We ran PBEsol on Ga2PAs (space group Pmc21) and found that its V/N is 21 Å³/atom.

When ZrNbTiGe2 (space group Cmmm) is calculated with r2SCAN, the V/N is 17 Å³/atom.

When InCuSnS3 (space group Ama2) is calculated with PBEsol, the V/N is 20 Å³/atom.

We ran r2SCAN+rVV10 on CsRbMnI6 (space group F-43m) and found that its V/N is 39 Å³/atom.